Simulation summary

compound & system & functional & remark & result \\
\hline
polar orthorhombic (Pca21) Hf0.5Zr0.5O2 with Ca on 3.12% of the cation sites and compensating vacancies on 1.56% of the O sites & (001) film at +1% biaxial strain, one quasi-random Zr16Hf15CaO63 cell, uniform polarization reversal with oxygen crossing the cation planes, through Pbcm & DFT-PBEsol & not checked against measurements & switching barrier 154.4 meV per formula unit; energy of the reversed state relative to the start, with the dopants left in place 0.6 meV per formula unit; spontaneous polarization (half the charge switched along c) 66.6 μC/cm² \\
4H polytype of SiC (P6₃mc) in which antimony occupies 1.56% of the silicon sites (7.6×10²⁰ dopants per cm³) & ordered neutral h-site dopants, 4 C neighbors, undoped-host lattice (r2SCAN), site sym. 3m, w/o SOC & TASK on r²SCAN geometries & not checked against measurements; another form is close in energy, and other methods may prefer it & shift of the valence band edge on doping (aligned at the host's cores) -0.030 eV; spectral weight kept by the valence band edge 99 %; share of the valence band edge on Sb 0.5 %; shift of the conduction band edge on doping (aligned at the host's cores) -0.070 eV; spectral weight kept by the conduction band edge 98 %; share of the conduction band edge on Sb 5.8 % \\